Computed values

According to optB88-vdW//rev-vdW-DF2, SiF3I adsorbed on Si-terminated IrSi(011) (axes b < a < c) (remark: the same calculation in rev-vdW-DF2 missed its lab check) has an Ead (negative = bound) of -0.51 eV and an energy of formation from HF(g), SiH₄(g), HI(g) and H₂(g) of -5.11 eV.